crystal, space group, case, functional, remark, result
Ga3Al3PAs5, P3m1, "Sn_As (site 5 of 5), x_Sn = 20%", DFT-HSE06, doubtful, total magnetization of the cell 0.002 Bohr magnetons; maximum local spin moment 0.000 Bohr magnetons
spinel MgRh2O4, Fd-3m, "Au substituting for Mg, 1 in 8", DFT-PBEsol, "doubtful: the moment doesn't fit the electron count, so bands are partly filled on this k-mesh", total magnetization of the cell 0.560 Bohr magnetons; maximum local spin moment 0.045 Bohr magnetons
SiC, Amm2, "vanadium substitutional on Si (next to 4 C), (001) biaxial strain ε_∥ = +3% (ordered-cell indexing), 1 of 16 sublattice sites", DFT-PBE, -, total magnetization of the cell 1 Bohr magnetons; maximum local spin moment 1.174 Bohr magnetons
Li5NCl2, R-3m, "O_N, 1 of 4 replaced", DFT-PBEsol, doubtful, total magnetization of the cell 0.338 Bohr magnetons; maximum local spin moment 0.004 Bohr magnetons
GaS, -, "As_S in a sheet, 1 of 18 replaced", DFT-PBEsol, doubtful, total magnetization of the cell 1 Bohr magnetons
In2GaAl3N6, P3m1, "C_N (site 4 of 6), 1 of 18 replaced", r2SCAN+D3(BJ)-ATM, -, total magnetization of the cell 1 Bohr magnetons; maximum local spin moment 0.399 Bohr magnetons
MgTaNbO6, P4_2nm, "neutral V_Ta, calculated in a cell of 36 atoms", DFT-PBE, "doubtful: the moment doesn't fit the electron count, so bands are partly filled on this k-mesh", total magnetization of the cell 4.778 Bohr magnetons; maximum local spin moment 0.965 Bohr magnetons
SrSnS3, Pnma, "In_Sn, x_In = 25%", SCAN, doubtful, total magnetization of the cell 0.467 Bohr magnetons; maximum local spin moment 0.133 Bohr magnetons